Simulation summary

DFT-r2SCAN run on intermetallic Sr6ZnAl in Cmmm finished: density of states N(E) averaged over approximately EF ± 0.2 eV = 0.825 states/eV per atom